Simulation summary

r²SCAN+rVV10 gives WTiMo2Te8 (Imm2) (+1.2% uniaxial strain along [010]) a V/N of 26 Å^3/atom.
HISS predicts that Nb2Rh (Fmmm) has a calculated electronic band gap of 0.0 eV.
OFR2 predicts that Ni ((110) plane strained biaxially by +1.5%) has a net magnetic moment μ of 0.7 μ_B/atom. As measured, unstrained Ni (Fm-3m) has a saturation moment per atom of 0.6 μB (bulk value).
r²SCAN gives BaCoZnAl (No. 160) ((11-20) plane strained biaxially by +3%) a lattice strain Δd/d0 of the (11-20) planes of -1.671 %.
r²SCAN predicts that Sr3Al2Ge2 (Immm) (-1.5% biaxial strain in the (100) plane) has a density of electronic states g(E) within roughly 0.2 eV on either side of the Fermi level of 0.265 states/eV per atom, an energy difference ΔE with respect to the unstrained lattice of 4.476 meV/atom and a mean in-plane stress (negative in compression) of -1.620 GPa.
GGA-PBEsol gives TiAu4 (I4/m) (+1.5% uniaxial strain along [100]) a V/N of 17 Å^3/atom.
GGA-PBEsol gives Mg5NiIn (P4/mmm) a compression modulus of 51 GPa.
HSE predicts that HfMo2Se4Te2 (No. 8) has a calculated electronic band gap of 0.0 eV.